First-principles data

NbMoO5 (Amm2, orthorhombic), keeping the VMoO5 lattice
functional: PBE
mean NN distance: 1.859 Å
mean bond length between the Nb site and its 6 nearest neighbours: 1.988 Å

TaNbP2 (Pmm2, orthorhombic), [001]–[010] shear strain: +3.6%
functional: PBEsol
mean NN distance: 2.478 Å
shortest P–X distance (X in the first shell): 2.477 Å
longest P–X distance (X = first-shell neighbor): 2.571 Å

SnSi3O8 (C2/m, monoclinic), +2% [010] uniaxial strain, lateral dimensions fixed
functional: PBE
mean NN distance: 1.836 Å
shortest Sn–X distance (X in the first shell): 2.039 Å
longest Sn–X distance (X = first-shell neighbor): 2.071 Å

hafnium(IV) sulfide (HfS2), atomically thin sheet
functional: PBE
mean NN distance: 2.558 Å
vertical distance between the top and bottom atoms: 2.897 Å
lattice parameter a: 3.652 Å
mean bond length between the Hf site and its 6 nearest neighbours: 2.558 Å

murdochite-type Ni6MnO8, -1.5% [110] uniaxial strain, lateral dimensions fixed
functional: PBE
remark: not the ground state
mean NN distance: 2.004 Å
shortest Ni–X distance (X in the first shell): 2.083 Å
longest Ni–X distance (X = first-shell neighbor): 2.106 Å

Zn2Al5 (C2/m, monoclinic), (001) plane strained biaxially by +3%, remaining dimensions unchanged
functional: r²SCAN
mean NN distance: 2.800 Å
shortest Al–X distance (X in the first shell): 2.808 Å
longest Al–X distance (X = first-shell neighbor): 2.929 Å

zircon-type yttrium vanadate, +3% [110] uniaxial strain, lateral dimensions fixed
functional: PBEsol
mean NN distance: 1.819 Å
shortest V–X distance (X in the first shell): 1.716 Å
longest V–X distance (X = first-shell neighbor): 1.716 Å

vanadium(IV) sulfide (VS2), atomically thin sheet, keeping the VSe2 lattice
functional: PBEsol
mean NN distance: 2.361 Å
vertical distance between the top and bottom atoms: 2.848 Å
mean bond length between the S site and its 3 nearest neighbours: 2.361 Å

SnGeO4 (P21/c, monoclinic), (001) plane strained biaxially by +1.6%, remaining dimensions unchanged
functional: PBEsol
mean NN distance: 1.939 Å
shortest Ge–X distance (X in the first shell): 1.882 Å
longest Ge–X distance (X = first-shell neighbor): 2.007 Å

BaSrHf2O6 (P4/mmm, tetragonal), keeping the BaSrTi2O6 lattice
functional: r²SCAN
mean NN distance: 2.139 Å
mean bond length between the Hf site and its 6 nearest neighbours: 1.982 Å

tetragonal bismuth(III) oxychloride, +2% [001] uniaxial strain, lateral dimensions fixed
functional: PBE+D3(BJ)
mean NN distance: 2.580 Å
shortest O–X distance (X in the first shell): 2.333 Å
longest O–X distance (X = first-shell neighbor): 2.333 Å

O3-type NaVS2, keeping the NaCrS2 lattice
functional: PBEsol
mean NN distance: 2.516 Å
mean bond length between the V site and its 6 nearest neighbours: 2.426 Å

ZnHgTe2 (P3m1, trigonal), keeping the CdHgTe2 lattice
functional: PBEsol
mean NN distance: 2.770 Å
mean bond length between the Zn site and its 4 nearest neighbours: 2.766 Å

HfMoN2 (P-3m1, trigonal), (0001) plane strained biaxially by +2%, remaining dimensions unchanged
functional: LDA
mean NN distance: 2.222 Å
shortest Hf–X distance (X in the first shell): 2.255 Å
longest Hf–X distance (X = first-shell neighbor): 2.255 Å

BiSbSTe2 (R3m, rhombohedral), (0001) plane strained biaxially by +2%, remaining dimensions unchanged
functional: PBE+D3(BJ)
mean NN distance: 2.952 Å
shortest Bi–X distance (X in the first shell): 3.049 Å
longest Bi–X distance (X = first-shell neighbor): 3.298 Å

BiP6 (C2/m, monoclinic), +1.5% [001] uniaxial strain, lateral dimensions fixed
functional: PBEsol
mean NN distance: 2.354 Å
shortest P–X distance (X in the first shell): 2.231 Å
longest P–X distance (X = first-shell neighbor): 2.904 Å

zinc monoxide (ZnO), atomically thin sheet
functional: LDA
mean NN distance: 1.972 Å
vertical distance between the top and bottom atoms: 0.000 Å
lattice parameter a: 2.789 Å
mean bond length between the Zn site and its 4 nearest neighbours: 1.972 Å

HfTi5N6 (P-1, triclinic), (100) plane strained biaxially by +2.4%, remaining dimensions unchanged
functional: r²SCAN
mean NN distance: 2.111 Å
shortest Hf–X distance (X in the first shell): 2.182 Å
longest Hf–X distance (X = first-shell neighbor): 2.219 Å

Li4AgCuAs2 (R3m, rhombohedral), keeping the Li4AgCuSb2 lattice
functional: PBE
mean NN distance: 2.735 Å
mean bond length between the As site and its 14 nearest neighbours: 3.004 Å

Ta4VCN4 (Cm, monoclinic), +3% [001] uniaxial strain, lateral dimensions fixed
functional: r²SCAN
mean NN distance: 2.189 Å
shortest C–X distance (X in the first shell): 2.191 Å
longest C–X distance (X = first-shell neighbor): 2.245 Å

In4Al2P3Sb2As (Cm), on the lattice of In4Ga2P3Sb2As
functional: PBEsol
mean NN distance: 2.517 Å
mean bond length between the Al site and its 4 nearest neighbours: 2.471 Å

Ga3Ge2 (P4/mbm, tetragonal), keeping the Hf3Ge2 lattice
functional: r²SCAN
mean NN distance: 2.722 Å
mean radius of the first coordination shell around the gallium site: 2.791 Å

AuNi3In4 (P3m1), on the lattice of AuPd3In4
functional: PBEsol
mean NN distance: 2.655 Å
mean bond length between the Ni site and its 6 nearest neighbours: 2.594 Å

In4CdAs4S (R3m, rhombohedral), keeping the Y4CdAs4S lattice
functional: PBE
mean NN distance: 2.731 Å
mean bond length between the In site and its 4 nearest neighbours: 2.764 Å